Calculated properties

Crystal	Space group	Theory	Modulus of rigidity [GPa]	Modulus of elasticity in tension [GPa]
TiNb2SbTe6	Fmm2	r2SCAN+rVV10	68	164